Computed values

orthorhombic ordered Sr1.5Ca1.5Hg2 [Amm2], Al(Hg) defect (site 3 of 3), with 12.5% aluminum; PBE+D3; DOS within ~0.4 eV of E_F 0.879 states/eV per atom
Be2Li [Fd-3m], neutral Li-on-Be antisite, 48-atom cell; PBE; DOS within ~0.4 eV of E_F 0.266 states/eV per atom
pyrolusite (MnO2), Sn(Mn) defect, substitution level 1/8; PBE; DOS within ~0.4 eV of E_F 0.180 states/eV per atom; spin polarization near the Fermi level 7.78 %; net spin magnetisation per cell 2.91 Bohr magnetons; highest spin moment of any atom 2.563 Bohr magnetons
trigonal PbGaIn2Sr2 [P3m1]; PBE (remark: doubtful); DOS within ~0.4 eV of E_F 0.455 states/eV per atom
trigonal Ta6CN2 [P-31m]; WC; DOS within ~0.4 eV of E_F 0.325 states/eV per atom
orthorhombic Ni5Pd4Fe2Mn [Pmm2]; rev-vdW-DF2; DOS within ~0.4 eV of E_F 0.882 states/eV per atom; spin polarization near the Fermi level -42.32 %; highest spin moment of any atom 3.461 Bohr magnetons
orthorhombic WMo2NbSe8 [Pmm2]; rSCAN; DOS within ~0.4 eV of E_F 0.260 states/eV per atom
triclinic Ta3Hf3BC5 [P1], N(C) defect (site 1 of 5), substitution level 1/15; PBEsol; DOS within ~0.4 eV of E_F 0.270 states/eV per atom
L12 Co3Ta, Nb(Ta) defect, substitution level 1/8; r²SCAN; DOS within ~0.4 eV of E_F 0.833 states/eV per atom
ZrTi3N4 [Pm-3m]; vdW-DF-cx; DOS within ~0.4 eV of E_F 0.423 states/eV per atom
orthorhombic VTiHf2O8 [Cmm2], v(O)[0] defect (site 2 of 4), periodic cell with 24 atoms; PBEsol (remark: doubtful); DOS within ~0.4 eV of E_F 0.300 states/eV per atom; spin polarization near the Fermi level 93.82 %; highest spin moment of any atom 1.597 Bohr magnetons
monoclinic ordered Sn0.375Ge0.625 [Cm]; PBEsol; DOS within ~0.4 eV of E_F 0.179 states/eV per atom
cubic Ce [Fm-3m]; PBEsol; DOS within ~0.4 eV of E_F 2.607 states/eV per atom
La3Sc [Pm-3m]; PBEsol; DOS within ~0.4 eV of E_F 1.397 states/eV per atom; maximum zone-centre phonon frequency ω_max of the modelled cell 147.7 cm^-1
rhombohedral Al5Ag2 [R-3m], V(Al)[0] defect (site 1 of 3), periodic cell with 28 atoms; vdW-DF-cx; DOS within ~0.4 eV of E_F 0.323 states/eV per atom
Hf5C2N3 [C2/m]; PBE; DOS within ~0.4 eV of E_F 0.224 states/eV per atom
bcc Fe [Im-3m]; PBE; DOS within ~0.4 eV of E_F 0.921 states/eV per atom; spin polarization near the Fermi level 27.69 %; highest spin moment of any atom 2.277 Bohr magnetons [measured: ordered moment 2.175 μB (α, for Fe, 300 K, spin moment)]
Ta2TiGe2Si4 [C222]; PBE; DOS within ~0.4 eV of E_F 0.286 states/eV per atom; energy of mixing ΔE_mix (reference states: Ta3Ge2Si4 and Ti3Ge2Si4, both in space group C222) -27.00 meV/atom
corundum V2O3 [R-3c], F(O) defect, substitution level 1/24; PBEsol; DOS within ~0.4 eV of E_F 0.535 states/eV per atom; spin polarization near the Fermi level 22.23 %; net spin magnetisation per cell 17.8 Bohr magnetons; highest spin moment of any atom 0.970 Bohr magnetons
monoclinic Cr5Te8; r²SCAN; DOS within ~0.4 eV of E_F 0.277 states/eV per atom; spin polarization near the Fermi level 60.84 %; highest spin moment of any atom 3.150 Bohr magnetons
tetragonal Al11W2Ti3 [P4mm]; PBE; DOS within ~0.4 eV of E_F 0.404 states/eV per atom
monoclinic Ta3Hf2C5 [C2/m], H(i)[0] defect, periodic cell with 30 atoms; r²SCAN; DOS within ~0.4 eV of E_F 0.227 states/eV per atom
MoB4 [Immm]; r²SCAN; DOS within ~0.4 eV of E_F 0.091 states/eV per atom
orthorhombic MoHfAs2 [Imm2]; PBEsol (remark: doubtful: the average over energy may be far from the value at the Fermi level itself, and can even change the other way); DOS within ~0.4 eV of E_F 0.276 states/eV per atom
trigonal WNbSe4 [P-3m1], Cl(Se) defect (site 4 of 4), substitution level 1/24; PBE (remark: doubtful); DOS within ~0.4 eV of E_F 0.348 states/eV per atom
rhombohedral Ta4C3 [R3m], V(C)[0] defect (site 1 of 3), periodic cell with 28 atoms; PBE; DOS within ~0.4 eV of E_F 0.413 states/eV per atom
Mn5Si3-type V5Si3, W(V) defect (8-fold site), substitution level 1/20; PBE; DOS within ~0.4 eV of E_F 0.964 states/eV per atom; spin polarization near the Fermi level 0.35 %; highest spin moment of any atom 0.080 Bohr magnetons
Ir3Co5 [Fmm2], Au substituting for Ir (site 1 of 2), under -3.6% of biaxial strain in the (100) plane ({11-20} on the underlying hexagonal axes), 16.7% Au; PBEsol; DOS within ~0.4 eV of E_F 1.208 states/eV per atom; spin polarization near the Fermi level -13.27 %; highest spin moment of any atom 1.625 Bohr magnetons
rhombohedral Al3PdHf2 [R-3m], Au(Pd) defect, substitution level 1/4; LAK; DOS within ~0.4 eV of E_F 0.662 states/eV per atom
orthorhombic ordered Sn0.125Ge0.875 [Amm2], V(Sn)[0] defect, periodic cell with 32 atoms; optB88-vdW; DOS within ~0.4 eV of E_F 0.185 states/eV per atom
rhombohedral AuNi [R-3m], Au(Ni)[0] defect, periodic cell with 32 atoms; PBE (remark: doubtful); DOS within ~0.4 eV of E_F 1.076 states/eV per atom; spin polarization near the Fermi level -46.88 %; net spin magnetisation per cell 5.57 Bohr magnetons
HfZrN2 [P3m1], Ti substituting for Zr (site 3 of 3), 16.7% Ti; MS2; DOS within ~0.4 eV of E_F 0.334 states/eV per atom